According to r2SCAN meta-GGA, a vacancy on the W sublattice complexed with substitutional O on the S site in 2H-WS$_2$ (space group P6$_3$/mmc) has a binding energy (positive if they attract) (O_S(0) + v_W(0) → O_S–v_W(0)) of 0.33 eV, a binding energy (positive if they attract) (O_S(0) + v_W(-1) → O_S–v_W(-1)) of 0.42 eV and a binding energy (positive if they attract) (O_S(0) + v_W(-2) → O_S–v_W(-2)) of 0.45 eV. According to r2SCAN meta-GGA, a random solid solution of Mn$_{0.75}$Sc$_{0.25}$Pd (space group P4/mmm) has a mixing energy of 34.3 meV/atom, an interaction parameter of 0.366 eV per shared site, a density of 8.52 g/cm³ and a volume above Vegard's law of -0.2 %. At the r²SCAN with HSE06 band edges level, a Si-on-Sn antisite defect in Mg$_2$SnSiP$_4$ (space group I$\bar{4}$) (under the most favorable growth conditions for the defect) shows a formation energy with Fermi level at valence band top (charge +2) of 0.72 eV and a formation energy with Fermi level at valence band top (charge 0) of 0.19 eV. According to r²SCAN+U, rhombohedral BiFeO3 (space group R3c) has a nearest neighbours (Fe–O) of 1.96 Å and a nearest neighbours (Bi–O) of 2.28 Å.